Simulation summary

We ran HSE06+D3 on PtS$_{6}$Sn$_{2}$ [P$\bar{3}$1m] and found that its calculated least direct gap is 2.40 eV, its density is 5.57 g/cm³ and its energy above competing phases is -14 meV/atom.

We ran DFT (r2SCAN) on half-Heusler AsIrZr and found that its energy of formation is -1.06 eV per atom.

When Lu$_{2}$MoO$_{6}$ [P321] is calculated with r²SCAN+U, the calculated least direct gap is 2.72 eV.

We ran DFT (r2SCAN) on O$_{6}$Sr$_{2}$VW [P4/mmm] and found that its least plasma energy over polarisations is 1.10 eV, its ratio of the second-greatest to the greatest of the three principal plasma energies is 1, its share of sunlight that a flat surface absorbs is 55 %, its transmittance of daylight through a film 10 nm thick is 94 %, its plasmonic quality −ε1/ε2 at 633 nm is 1.23 and its reflectance at 633 nm is 53 %.